* RuO2 [P42/mnm]: DFT (PBE) DOS within ~0.4 eV of E_F 0.643 states/eV per atom
* orthorhombic Nb₂VC₃ [Immm, #71]: WC DOS within ~0.4 eV of E_F 0.466 states/eV per atom
* monoclinic Zn₃Ti₂Ge₃ [C2/m, #12]: DFT (PBEsol) DOS within ~0.4 eV of E_F 0.397 states/eV per atom
* tetragonal WIrO₆ [P4/mmm, #123], neutral vacancy on the Ir sublattice, simulation box of 32 atoms: DFT (PBE) DOS within ~0.4 eV of E_F 0.632 states/eV per atom
* rhombohedral ordered PbGe₀.₅Sn₀.₅ [R3m, #160], Sb-for-Ge substitution, dopant: Sb, 25%: DFT-LDA DOS within ~0.4 eV of E_F 0.275 states/eV per atom
* rhombohedral ordered In₀.₅Ga₀.₅Te [R3̄m, #166]: DFT (PBEsol) DOS within ~0.4 eV of E_F 0.399 states/eV per atom
* Ta4Nb2N3 [C2/m]: LAK DOS within ~0.4 eV of E_F 0.355 states/eV per atom
* hexagonal TaW₂HfSe₈ [P6̄m2, #187], P-for-Se substitution (site 2 of 4), dopant: P, 4.17%: LAK DOS within ~0.4 eV of E_F 0.308 states/eV per atom
* rhombohedral Pt₄BiSb₇ [R3, #146]: DFT (PBE) DOS within ~0.4 eV of E_F 0.235 states/eV per atom, energy of mixing ΔE_mix (reference states: PtBi₂ and PtSb₂, both in space group Pa3̄) 6.685 meV atom⁻¹
* cubic Be₄NiSi [F4̄3m, #216], As-for-Si substitution, 1 of 8 replaced: DFT (PBEsol) (remark: doubtful) DOS within ~0.4 eV of E_F 0.245 states/eV per atom
* Cu4SeSO10 [Cm]: DFT-LDA DOS within ~0.4 eV of E_F 0.451 states/eV per atom, spin polarization around the Fermi energy -5.59 %, maximum site-projected spin moment 0.214 μ_B
* Heusler Ni2MnSn [Fm-3m]: r2SCAN meta-GGA DOS within ~0.4 eV of E_F 0.563 states/eV per atom, spin polarization around the Fermi energy -30.36 %, maximum site-projected spin moment 3.881 μ_B
* rhombohedral ordered Hf₀.₆Zr₀.₄N [R3̄m, #166], O-for-N substitution (site 1 of 3), dopant: O, 6.67%: DFT (PBE) DOS within ~0.4 eV of E_F 0.330 states/eV per atom
* hexagonal TaMoS₂Se₂ [P6̄m2, #187], Bi-for-S substitution, 1 of 8 replaced: PBE+D3(BJ) DOS within ~0.4 eV of E_F 0.310 states/eV per atom
* rock-salt TaC [Fm-3m], neutral H interstitial, 32-atom cell: r2SCAN meta-GGA DOS within ~0.4 eV of E_F 0.276 states/eV per atom
* NbNiSi [F-43m], Hf substituting for Nb, 1 in 8: DFT (PBEsol) (remark: doubtful) DOS within ~0.4 eV of E_F 0.750 states/eV per atom
* δ-MoN [P63mc], neutral N vacancy (site 2 of 2), 32-atom cell: r2SCAN meta-GGA DOS within ~0.4 eV of E_F 0.418 states/eV per atom
* diamond-cubic germanium [Fd3̄m, #227], substitutional B atom, 1 of 32 replaced: DFT-LDA DOS within ~0.4 eV of E_F 0.136 states/eV per atom
* Heusler Co₂MnGa [Fm3̄m, #225], neutral Ga-on-Co antisite, simulation box of 32 atoms: DFT-LDA DOS within ~0.4 eV of E_F 0.678 states/eV per atom, spin polarization around the Fermi energy 52.91 %, total magnetic moment per cell 32.39 μ_B, maximum site-projected spin moment 2.549 μ_B
* tetragonal ordered ZrIn₁.₅Al₁.₅ [P4̄m2, #115], neutral Al-on-In antisite (next to 4 Al, 4 In and 4 Zr), simulation box of 32 atoms: DFT (PBEsol) DOS within ~0.4 eV of E_F 0.486 states/eV per atom
* rhombohedral MoSi₇C₈ [R3m, #160]: DFT-LDA DOS within ~0.4 eV of E_F 0.122 states/eV per atom
* monoclinic MnPt₂Ni₉ [P2/m, #10], Ag-for-Pt substitution, 1 of 4 replaced: DFT (PBEsol) DOS within ~0.4 eV of E_F 1.329 states/eV per atom, spin polarization around the Fermi energy -35.22 %, total magnetic moment per cell 18.13 μ_B, maximum site-projected spin moment 3.097 μ_B
* tetragonal Pd₅CdAs [P4/mmm, #123], neutral Pd-on-Cd antisite, simulation box of 28 atoms: DFT (PBE) DOS within ~0.4 eV of E_F 0.500 states/eV per atom
* hexagonal HfCoGa [P6̄2m, #189]: DFT-LDA DOS within ~0.4 eV of E_F 0.667 states/eV per atom
* NiB [Cmcm]: DFT-LDA DOS within ~0.4 eV of E_F 0.309 states/eV per atom
* Nb3Ni8 [C2/m]: r2SCAN meta-GGA DOS within ~0.4 eV of E_F 0.545 states/eV per atom
* Cu [Fm-3m]: DFT (PBEsol) DOS within ~0.4 eV of E_F 0.291 states/eV per atom
* orthorhombic Ru₄IrCu₃Al₆ [Amm2, #38], Sn-for-Al substitution (site 2 of 6), dopant: Sn, 8.33%: optB88-vdW DOS within ~0.4 eV of E_F 0.492 states/eV per atom
* tetragonal K₂PdH₄ [I4/mmm, #139]: DFT (PBE) DOS within ~0.4 eV of E_F 0.193 states/eV per atom
* TaMoSe3Te [P3m1], Bi substituting for Te, 1 in 4: PBE+D3(BJ) DOS within ~0.4 eV of E_F 0.363 states/eV per atom
* LaBi3 [Pm-3m]: r2SCAN+SOC (remark: doubtful) DOS within ~0.4 eV of E_F 0.601 states/eV per atom
* alpha-zirconium: DFT (PBEsol) DOS within ~0.4 eV of E_F 1.097 states/eV per atom